Calculated properties

[HISS] AsCu3Te4 in I-42m, [100] axis strained by +2%, remaining dimensions unchanged: DOS within ~0.2 eV of E_F = 0.093 states/eV per atom